[r²SCAN+rVV10] α-cristobalite SiO2(101) with a single-silanol density of 4.9 nm⁻², reaction In-O-H* + ZrCl4 → In-O-ZrCl3* + HCl (next cycle's ligand exchange; following O-H* + InMe3 → O-InMe2* + CH4 and then O-InMe2* + H2O → O-InMe(OH)* + CH4 and then O-InMe(OH)* + H2O → O-In(OH)2* + CH4; the grafted In is bonded to one O and one OH of the surface), 1.63 nm² supercell (remark: the starting surface has a lower form): Zr–O interatomic distance for the new bond in the product structure = 1.89 Å